ErSmMn12As7 (space group P-6); PBE; average volume per atom 14.7 Å^3/atom